First-principles data

## NH4LaCl4 (I41/a)
r2SCAN shifted to the HSE06 gap results
long-wavelength index of refraction: 1.71
high-frequency dielectric constant: 2.94
n at 589 nm: 1.74
double refraction at long wavelengths: 0.005
birefringence at 589 nm: 0.007
Abbe's number: 43

## La4AuTeSe2 (P2/m)
r2SCAN+rVV10 results
average net Bader charge per La atom: 1.55 e
average net Bader charge per Au atom: -1.80 e
average net Bader charge per Te atom: -1.44 e
average net Bader charge per Se atom: -1.48 e

## NaSbP2S6 (P21)
r2SCAN shifted to the HSE06 gap results
long-wavelength index of refraction: 2.46
high-frequency dielectric constant: 6.04
n at 589 nm: 2.63
double refraction at long wavelengths: 0.170
birefringence at 589 nm: 0.208
Abbe's number: 11

## C16H12N4S2 (P-1)
r2SCAN+rVV10 results
electron occupation of the 3p subshell per sulfur atom: 4.4
normalized first moment of the occupied S 3p projected density of states about the VBM: -1.47 eV

## RaSbO2Cl (Cmcm)
DFT-r2SCAN results
volume: 22.5 Å³ per atom

## Y2ZnGa5 (I4mm)
DFT-r2SCAN results
heat of formation: -0.51 eV atom⁻¹

## Mn2CrO4 (C2/c)
r2SCAN+U results
me* (DOS): 2.0 m_e
effective conduction band density of states (300 K): 7.3e+19 cm⁻³
gap to the next-higher conduction band in the same spin channel: 1.37 eV
mh*: 3.4 m_e
hole DOS effective mass: 6.2 m_e
VB effective density of states at 300 K: 3.9e+20 cm⁻³

## C16H11FO4 (P-1)
r2SCAN+rVV10 results
electric field gradient (EFG) Vzz at fluorine nuclei: 27.1 ×10²¹ V/m²
electric field gradient asymmetry η at the fluorine nucleus: 0.17

## LaPtH5 (C2/c)
DFT-r2SCAN results
DOS at EF: 0.083 per eV per atom

## C8H12CuN4O6V2 (P21/c)
r2SCAN+rVV10 results
minimum C–H interatomic distance: 1.08 angstrom
minimum C–N interatomic distance: 1.33 angstrom
minimum V–O interatomic distance: 1.61 angstrom
minimum Cu–O interatomic distance: 1.90 angstrom

## La3AuN (Cmcm)
r2SCAN+rVV10 results
perceptual lightness L*: 75
a*: -2
CIELAB b*: 12
CIELAB chroma C*: 12

## CaAlSiN3 (CASN) (P21)
DFT-r2SCAN results
stiffness coefficient c44: 91.4 GPa
stiffness coefficient c55: 72.5 GPa
stiffness coefficient c66: 120 GPa
stiffness coefficient c15: 6.5 GPa
stiffness coefficient c25: -4.2 GPa
stiffness coefficient c35: 1.3 GPa